Simulation summary

With HSE06, we obtain for CuZnP₂O₇ [No. 12] (remark: not the ground state) a net spin moment of 0.09 μB/atom.
With PBEsol, we obtain for MnIrZn₄ [No. 12] (+1.5% strain along the [100] axis, no transverse cell relaxation) a net spin moment of 0.00 μB/atom.
Calculations on MnCr₄Al [No. 216] with PBEsol yield a net spin moment of 0.23 μB/atom.
Calculations on Cs₂KTiF₆ [No. 225] with rSCAN yield a net spin moment of 0.10 μB/atom.
With MS-PBEl, we obtain for BaFeS₂O₈ [No. 164] a net spin moment of 0.33 μB/atom.
With r²SCAN, we obtain for Y₂Mo₂O₇ pyrochlore (ε_biax = +1% in the (001) plane) a net spin moment of 0.36 μB/atom.
With HISS, we obtain for MnGe4Se5 [I4] (remark: not the ground state) a net spin moment of 0.50 μB/atom.
With PBEsol, we obtain for Mg₂ZrMnN₄ [No. 10] a net spin moment of 0.37 μB/atom.
Calculations on RuRh₄Ni₅ [No. 156] (ε_biax = +0.75% in the (0001) plane) with PBEsol yield a net spin moment of 0.38 μB/atom.
Calculations on Mg₂Sc₂MnS₆ [No. 12] with PBEsol yield a net spin moment of 0.45 μB/atom.
Calculations on MgNi₂Ga [No. 225] (fixed MgPd₂Ga cell) with r²SCAN (remark: doubtful) yield a net spin moment of 0.19 μB/atom.
With HSEsol, we obtain for Cs₂LiMnI₆ [No. 164] a net spin moment of 0.40 μB/atom.
Calculations on WCo₇ [No. 225] with HSE12s yield a net spin moment of 2.02 μB/atom.
With PBEsol, we obtain for CdTiVO₄ [No. 8] a net spin moment of 0.31 μB/atom.
With PBEsol+SOC, we obtain for CuMoFe₂Pt₄ [No. 123] (ε_biax = +1.5% in the (001) plane) a net spin moment of 0.85 μB/atom.
With r²SCAN+rVV10, we obtain for 1T-VTe₂ [No. 164] (ε_biax = -1.5% in the (0001) plane) a net spin moment of 0.45 μB/atom.